Simulation summary

- AuGaS2 in P42/m: PBEsol VRH shear modulus G 5.43 GPa, Hill-averaged Young's modulus 13.32 GPa, elastic stiffness constant C11 12.28 GPa, elastic stiffness constant C12 -2.87 GPa, elastic stiffness constant C13 6.22 GPa
- Au6In5Bi in R32, +4.5% uniaxial strain along [1-100]: PET-OMAD-S (machine-learned potential) strain energy 2.869 meV per atom, uniaxial tensile stress (negative in compression) 0.914 GPa
- ordered Hf0.5Zr0.5C in P-3m1: r²SCAN computed band gap 0.0 eV
- trinickel carbide in P6_322: PBEsol density of states within about 0.2 eV of the Fermi energy 0.646 states/eV per atom
- VW3Se5Te3 in P3m1: rVV10 net magnetization 0.1 Bohr magnetons per atom
- BaFeSbO6 in P312: SevenNet-0 (machine-learned potential) elastic stiffness constant C44 25.78 GPa, Hill-averaged Poisson ratio 0.357, polycrystalline longitudinal sound velocity 4.418 km s⁻¹, shear sound speed (polycrystalline) 2.085 km s⁻¹, Debye characteristic temperature from elastic data 279.6 K
- Mg2Co3Ga in R-3m: r²SCAN density of states within about 0.2 eV of the Fermi energy 0.330 states/eV per atom, near-EF spin polarization -22.13 %, VRH shear modulus G 67.98 GPa, Hill-averaged Young's modulus 170.8 GPa, elastic stiffness constant C11 225.2 GPa, elastic stiffness constant C12 77.42 GPa
- Ba4Pt in Pm-3m: MACE-MPA-0 (machine-learned potential) bulk modulus B0 18 GPa
- carbon disulphide in Pbcn, 1.5 GPa: HSE06+D3(BJ) (remark: doubtful: it includes the strain energy of another functional's geometry) enthalpy relative to the P42/mnm phase -9.79 meV per atom
- hexagonal tantalum diboride, lattice fixed to that of MoB2: r²SCAN mean NN distance 1.966 Å, mean distance between the tantalum site and the 12 closest atoms 2.409 Å
- Ni2AgS4 in P2/m: PBEsol+DMFT largest lasting magnetic moment of any d shell in the paramagnetic regime 0.090 μB, maximum equal-time d-shell moment 1.118 μB, QP mass enhancement 1.117
- Zr4BN3 in Pm-3m, at 2 GPa: OFR2 density of states within about 0.2 eV of the Fermi energy 0.313 states/eV per atom